Calculated properties

alpha-plumbous fluoride by r2SCAN (remark: doubtful) -> electron effective mass 0.94 m₀
RbCs2I3 in I4/mmm, tetragonal by PBE+D3(BJ) -> electron effective mass 0.35 m₀
Al4PAs3 in Cm, on the lattice of Ga4PAs3 by PBE (remark: doubtful) -> electron effective mass 0.33 m₀
HgLi2SiTe4 in I-42m, tetragonal by PBE -> electron effective mass 0.13 m₀
YScAlN3 in Cm, +3% uniaxial strain along [010], other dimensions held by LDA (remark: doubtful) -> electron effective mass 0.31 m₀
Ca2Mg2OF6 in Pmmn, +1% biaxial strain in the (001) plane by PBE+D3(BJ) -> electron effective mass 0.50 m₀
Pb3Zr2SnO9 in Amm2, on the lattice of Pb3Zr2TiO9 by PBE -> electron effective mass 0.36 m₀
Pb3ZrTi2O9 in Pmm2 by PBEsol (remark: doubtful) -> electron effective mass 1.07 m₀